Calculated properties

Hf₇O₁₆Sr₂ (R3̄, #148), (112̄3) face by DFT (r2SCAN) -> ionization potential 6.57 eV
F₄SrZn (I4₁/a, #88), (001) face by DFT (r2SCAN) -> ionization potential 8.30 eV